DFT results

Ag4PtSe3 (space group P-1); r²SCAN+rVV10; D_calc: 8.75 g/cm3; energy relative to competing phases: 59 meV atom⁻¹; cohesive energy per atom: 3.52 eV per atom; electronic density of states at the Fermi level N(EF): 0.10 per eV per atom
BaNi(SeO3)2 (space group R-3); r²SCAN+U; D_calc: 5.08 g/cm3; energy relative to competing phases: 28 meV atom⁻¹
P2O5 (space group C2/c); r2SCAN; D_calc: 2.68 g/cm3; energy relative to competing phases: 41 meV atom⁻¹; cohesive energy per atom: 5.05 eV per atom; vs expt.: P2O5 (phase not stated): cohesive energy 3385.8 kJ/mol (atomization enthalpy from thermochemical formation enthalpies); P4O10 (H-form, R3c): density 2.3 g/cm³
Ga2MoO5 (space group P2_1/c); r2SCAN; D_calc: 6.49 g/cm3; energy relative to competing phases: 34 meV atom⁻¹; cohesive energy per atom: 5.25 eV per atom; electronic density of states at the Fermi level N(EF): 0.07 per eV per atom
Cu4Mn3FeIn8O20 (space group Pmm2); r²SCAN+U; D_calc: 6.25 g/cm3; energy relative to competing phases: 19 meV atom⁻¹
Cu3MoO6 (space group R3c); r2SCAN; D_calc: 5.75 g/cm3; energy relative to competing phases: 70 meV atom⁻¹; cohesive energy per atom: 4.66 eV per atom
Ga4AlAs5 (space group I-4); r2SCAN; D_calc: 4.96 g/cm3; energy relative to competing phases: 2 meV atom⁻¹; cohesive energy per atom: 3.42 eV per atom
(NO2)2Zr4(NO3)(PO4)2(OH)F10 (space group P1); r2SCAN; D_calc: 2.28 g/cm3; energy relative to competing phases: 85 meV atom⁻¹; cohesive energy per atom: 5.17 eV per atom
MoMn3Ga2C2 (space group P3m1); r2SCAN; D_calc: 7.45 g/cm3; energy relative to competing phases: 34 meV atom⁻¹; cohesive energy per atom: 4.68 eV per atom; electronic density of states at the Fermi level N(EF): 0.46 per eV per atom
Mg2PdPt (space group Fm-3m); r2SCAN; D_calc: 9.35 g/cm3; energy relative to competing phases: 6 meV atom⁻¹; cohesive energy per atom: 4.12 eV per atom; electronic density of states at the Fermi level N(EF): 0.33 per eV per atom
In2RuO5 (space group Pnma); r2SCAN; D_calc: 7.08 g/cm3; energy relative to competing phases: 106 meV atom⁻¹; cohesive energy per atom: 4.66 eV per atom
Ca3Y2Sb4 (space group Cmcm); r2SCAN; D_calc: 4.72 g/cm3; energy relative to competing phases: 151 meV atom⁻¹; cohesive energy per atom: 3.91 eV per atom
Sr2Al2O5 (space group P2_1/c); r2SCAN; D_calc: 4.18 g/cm3; energy relative to competing phases: 22 meV atom⁻¹; cohesive energy per atom: 6.02 eV per atom
TiAuP (space group P3m1); r²SCAN+rVV10; D_calc: 8.56 g/cm3; energy relative to competing phases: 295 meV atom⁻¹; cohesive energy per atom: 4.69 eV per atom; electronic density of states at the Fermi level N(EF): 0.33 per eV per atom
CaCr6Sn (space group I4/mmm); r2SCAN; D_calc: 5.89 g/cm3; energy relative to competing phases: 204 meV atom⁻¹; cohesive energy per atom: 3.27 eV per atom; electronic density of states at the Fermi level N(EF): 0.28 per eV per atom
PdAg2 (space group P-3m1); r2SCAN; D_calc: 10.91 g/cm3; cohesive energy per atom: 3.34 eV per atom; electronic density of states at the Fermi level N(EF): 0.354 per eV per atom